Compound	System	Functional	Density of states within about 0.2 eV of the Fermi energy [states/eV per atom]
PtNiSi2	(010) film, about 11 Å thick (on the ordered crystal's own axes)	PBEsol	0.340